Simulation summary

wolframite-type magnesium molybdate, Re-for-Mg substitution, 1 in 4 / DFT-r2SCAN / net spin moment of the cell 1 μB / largest spin moment on one atom 2.037 μB
orthorhombic magnesium silicon nitride, Na-for-Mg substitution, 1 in 8 / DFT-r2SCAN / net spin moment of the cell 1 μB / largest spin moment on one atom 0.279 μB
wurtzite-stannite CdCu$_{2}$S$_{4}$Si, Rh-for-Cu substitution, 1 in 8 / DFT-PBEsol / net spin moment of the cell 2 μB / largest spin moment on one atom 0.952 μB
Ga7AlP4As4 (R3m), neutral As vacancy (site 1 of 4), 48-atom cell / r2SCAN+D3(BJ) (remark: doubtful) / net spin moment of the cell 1 μB / largest spin moment on one atom 0.104 μB
Cd$_{2}$Cl$_{6}$Mg, neutral Cl vacancy defect (next to 3 Cd) in a sheet, 27-atom cell / DFT (LDA) / net spin moment of the cell 1 μB / largest spin moment on one atom 0.120 μB
LiLa2RuO6 (P21/c), neutral H interstitial, 40-atom cell / DFT-PBEsol (remark: not the ground state) / net spin moment of the cell 11 μB / largest spin moment on one atom 1.511 μB
Cu$_{4}$GdIn (F$\bar{4}$3m), Ca-for-Gd substitution, 1 in 4 / DFT-HSE06 (remark: doubtful) / net spin moment of the cell 21.25 μB / largest spin moment on one atom 6.909 μB
KTaO$_{3}$ (potassium metatantalate) (C2/m), Zr-for-Ta substitution, 1 in 6 / DFT-r2SCAN / net spin moment of the cell 1 μB / largest spin moment on one atom 0.515 μB
Ga$_{2}$MgSe$_{2}$Te$_{2}$ (P1), neutral Ga vacancy defect (site 1 of 2), 35-atom cell / TASK / net spin moment of the cell 0.995 μB / largest spin moment on one atom 0.365 μB
AlAs$_{2}$Ga$_{3}$Sb$_{2}$ (P1), neutral Ga-on-As antisite defect (next to 1 Al and 3 Ga), 32-atom cell / DFT-PBEsol (remark: doubtful) / net spin moment of the cell 0.466 μB / largest spin moment on one atom 0.047 μB
AuOScSe (P2$_{1}$), neutral Se-on-Au antisite defect (6-fold site), 32-atom cell / MS-B86bl (remark: doubtful: the cell, or its vacuum, may be too small for this result) / net spin moment of the cell 0.332 μB / largest spin moment on one atom 0.076 μB
alpha-nickel(II) molybdate, Pt-for-Ni substitution (site 2 of 2), 1 in 4 / DFT (LDA) / net spin moment of the cell 6 μB / largest spin moment on one atom 1.488 μB
AgCu$_{2}$PS$_{4}$ (Pmn2$_{1}$), Co-for-Ag substitution, 1 in 4 / vdW-DF2 / net spin moment of the cell 2 μB / largest spin moment on one atom 1.659 μB
orthorhombic CaTiO3 (Pnma), Bi substituting for Ca, 25% Bi / DFT (LDA) (remark: doubtful) / net spin moment of the cell 0.000 μB / largest spin moment on one atom 0.000 μB
Bi$_{3}$Fe$_{3}$O$_{12}$PbTi (P1), neutral Pb-on-Bi antisite defect (site 2 of 3), 40-atom cell / SCAN+rVV10 (remark: not the ground state) / net spin moment of the cell 29 μB / largest spin moment on one atom 4.052 μB
Cs2CO3 (P21/c), neutral Cs vacancy (12-fold site), 24-atom cell / DFT-HSE06 (remark: doubtful) / net spin moment of the cell 1 μB
B3 beryllium monosulfide, Bi-for-Be substitution, 6.25% Bi / BEEF-vdW (remark: doubtful: the moment doesn't fit the electron count, so bands are partly filled on this k-mesh) / net spin moment of the cell 0.774 μB / largest spin moment on one atom 0.181 μB
CdHg$_{5}$S$_{6}$ (P1), neutral Hg vacancy defect (site 3 of 3), 24-atom cell / MS0 / net spin moment of the cell 0.000 μB / largest spin moment on one atom 0.114 μB
LiAlMo$_{2}$O$_{8}$ (lithium aluminum molybdate) (P$\bar{1}$), Ta-for-Mo substitution (site 1 of 2), 1 in 8 / DFT-r2SCAN / net spin moment of the cell 1 μB / largest spin moment on one atom 0.722 μB
BFKO$_{4}$P (Cc), neutral F vacancy defect, 48-atom cell / DFT-PBEsol (remark: doubtful: the cell isn't fully relaxed) / net spin moment of the cell 1 μB / largest spin moment on one atom 0.179 μB
BaV3O8 (P21/m), F substituting for O (site 3 of 6), 1 in 32 / DFT (LDA) (remark: doubtful: the moment doesn't fit the electron count, so bands are partly filled on this k-mesh) / net spin moment of the cell 4.77 μB / largest spin moment on one atom 0.832 μB
scheelite-type barium tungsten oxide, Bi-for-Ba substitution, 1 in 4 / DFT-r2SCAN / net spin moment of the cell 1 μB / largest spin moment on one atom 0.237 μB
GeSe$_{2}$ (germanium(IV) selenide) (Fdd2), Sc-for-Ge substitution (site 1 of 2), 1 in 12 / DFT-r2SCAN (remark: doubtful) / net spin moment of the cell 0.333 μB / largest spin moment on one atom 0.052 μB
BaLa$_{2}$MnS$_{5}$ (I4/mcm), Lu-for-La substitution, 1 in 8 / optB88-vdW (remark: not the ground state) / net spin moment of the cell 20 μB / largest spin moment on one atom 3.932 μB
ZrGeO$_{4}$ (zirconium orthogermanate) (C2/c), Ru-for-Zr substitution, 1 in 4 / MS2 / net spin moment of the cell 2 μB / largest spin moment on one atom 1.487 μB
AlCoMn$_{2}$ (F$\bar{4}$3m), Au-for-Al substitution, 6.25% Au / DFT-PBEsol (remark: doubtful: the moment doesn't fit the electron count, so bands are partly filled on this k-mesh) / net spin moment of the cell 30.22 μB / largest spin moment on one atom 2.483 μB
NpSbSe (P4/nmm), As-for-Se substitution, 1 in 8 / DFT-HSE06 / net spin moment of the cell 31.07 μB / largest spin moment on one atom 3.675 μB
α-SnS (Pnma), Re substituting for Sn, 1 in 16 / DFT-r2SCAN / net spin moment of the cell 1 μB / largest spin moment on one atom 0.698 μB
Cu2MnGeSe4 (Pmn21), neutral F interstitial, 32-atom cell / vdW-DF-C09 / net spin moment of the cell 19 μB / largest spin moment on one atom 4.466 μB
LuFe4Al8 (I4/mmm), neutral Al vacancy (14-fold site), 26-atom cell / DFT-PBEsol (remark: doubtful) / net spin moment of the cell 10.08 μB
RbCu2Br3 (Cmcm), neutral Cu vacancy, 24-atom cell / DFT-r2SCAN / net spin moment of the cell 1 μB / largest spin moment on one atom 0.146 μB
Hf$_{2}$NbO$_{8}$Ti (Cmmm), neutral O vacancy defect (next to 2 Hf and 1 Nb), 24-atom cell / TASK / net spin moment of the cell 2 μB